formula  space group  functional  cell volume per atom [Å³/atom]
triclinic IrMoSe₄ (iridium molybdenum selenide)  P1  r2SCAN+rVV10  21